Simulation summary

Task: estimate the r²SCAN+rVV10 + transition-state theory with a kT/h prefactor result for an O vacancy near the interface of SiO2 on Si(001) (model 2) (1.4 Å into the amorphous SiO2 from interface 1, total charge 0, reaction: Si-Si + H2O → Si-OH + H-Si) (remark: one path at one site in one model; not checked against measurements).
Answer: zero-point-corrected log10 of the reverse reaction rate in s⁻¹ at 125 °C -15.9 and zero-point-corrected log10 of the reverse reaction rate in s⁻¹ at 400 °C -3.9